According to LDA, orthorhombic Ba3MgGe2(010) in Ibam (15.3 Å thick) has an electron affinity (EA) of 1.04 eV.